Computed values

[r2SCAN+rVV10] TlAcI (thallium actinium iodide) (space group P-3m1, #164): in-plane (ab) electron effective mass = 0.47 mₑ, effective mass of electrons along the crystallographic c axis = 1.4 mₑ
[r2SCAN+rVV10] Y3ScSe6 (yttrium scandium selenide) (space group R-3, #148): in-plane (ab) electron effective mass = 2.8 mₑ, effective mass of electrons along the crystallographic c axis = 1.5 mₑ
[r²SCAN] CaMgTi2O6 (calcium magnesium titanium oxide) (space group C2/c, #15): electron m* at 7° relative to the c axis = 8.7 mₑ, m_e* at 7° from the (100) plane normal = 24 mₑ, electron effective mass along the b axis = 27 mₑ
[r²SCAN] Cs3SrCd2F9 (cesium strontium cadmium fluoride) (space group P-3m1, #164): in-plane (ab) electron effective mass = 0.49 mₑ, effective mass of electrons along the crystallographic c axis = 0.60 mₑ
[r2SCAN+rVV10] BaAu2SnSe3S (space group P1, #1): m_e* (4° from [101]) = 0.30 mₑ, m_e* (5° from [110]) = 0.46 mₑ, m_e* (6° from [011]) = 0.53 mₑ
[r2SCAN+rVV10] C6H7N3O (space group C2/c): m_e* at 6° from the (100) plane normal = 5.0 mₑ, electron m* at 6° relative to the c axis = 10 mₑ, electron effective mass along the b axis = 13 mₑ
[r2SCAN+rVV10] BaZnSn2S6 (barium zinc tin sulfide) (space group C2/c, #15): effective electron mass at 6° to the a direction = 0.30 mₑ, effective electron mass at 6° to the ab-plane normal = 0.43 mₑ, electron effective mass along the b axis = 0.63 mₑ
[r2SCAN+rVV10] Cs2RuBr2F4 (space group Fmmm, #69): electron effective mass m_e* along the a direction = 6.0 mₑ, electron effective mass along the b axis = 21 mₑ
[r2SCAN+rVV10] LiTl3S2 (lithium thallium sulfide) (space group C2/m, #12): m_e* at 17° from the (100) plane normal = 0.29 mₑ, electron m* at 17° relative to the c axis = 0.71 mₑ, electron effective mass along the b axis = 1.1 mₑ
[r²SCAN] benitoite-type KCdP3O9: in-plane (ab) electron effective mass = 0.55 mₑ, effective mass of electrons along the crystallographic c axis = 0.51 mₑ
[r²SCAN] Na2CuV2O4F6·2H2O (space group P21/c, #14): electron effective mass along the b axis = 16 mₑ
[r2SCAN+rVV10] PdSnS4 (palladium tin sulfide) (space group P2/m, #10): m_e* (2° from [101]) = 0.30 mₑ, m_e* (9° from [10−1]) = 0.61 mₑ, electron effective mass along the b axis = 0.83 mₑ